First-principles data

DFT (PBEsol) predicts that hexagonal InAlO3 (#194) has an average electron effective mass of 0.27 m0.
r2SCAN+rVV10 predicts that alpha-GeSe (Pnma) (+1.5% uniaxial strain along [001]) has an average electron effective mass of 0.25 m0.
DFT (r2SCAN) predicts that hexagonal LuAlO3 (LuAP) (#194) has an average electron effective mass of 0.38 m0.
DFT (PBE) predicts that LiBiTi2O6 (Pmm2) (remark: doubtful) has an average electron effective mass of 1.42 m0.
SCAN gives InAl4P5 (R3m) (-3% uniaxial strain along [0001], other dimensions held) an average electron effective mass of 0.34 m0.
DFT (LDA) gives tetragonal Cd4PbS4Se (#119) (-3% (100) biaxial strain) an average electron effective mass of 0.22 m0.
DFT (PBEsol) predicts that 27R-silicon carbide (+3% (0001) biaxial strain, out-of-plane dimension fixed) has an average electron effective mass of 0.38 m0. Experimentally, unstrained SiC (alpha, wurtzite, P63mc) has an electron mass of 0.6 m_e (300 K).
RPBE+D3 predicts that a sheet of Bi2Te2S has an average electron effective mass of 0.10 m0.